Calculated properties

- adsorbate-free Cu (100) facet, surface Cu atom (bonded to 8 Cu, and to O of the adsorbate; 0.1 Å above the adsorbate-free surface's top heavy atom; one of 4 alike) beside intact adsorbed O2, coverage 0.99 per nm²: RPBE ΔSCF on r2SCAN+rVV10 geometries BE(Cu 2p3/2) relative to the Fermi edge with single-line experimental calibration 932.33 eV, Cu 2p3/2 core-level shift with respect to the substrate line -0.48 eV